Computed values

According to optB88-vdW, a neutral In-on-Ga antisite (site 5 of 5) in In3Ga5P8 in Cm (48-atom cell) has a calculated widest gap near the Fermi level of 0.887 eV and a calculated gap between filled and empty levels of 0.887 eV.
At the DFT (r2SCAN) level, LaPdCuSn2 in P21/m, monoclinic shows a shortest distance between two atoms of 2.597 Å.
According to DFT (LDA), Pt3Pd2Zn4 in P-3m1, trigonal has a calculated band gap of 0.0 eV.
At the DFT (PBEsol) level, the (010) Ca2SnSe4 surface in Pbam, orthorhombic (11.7 Å film) shows an electron affinity of 4.6 eV.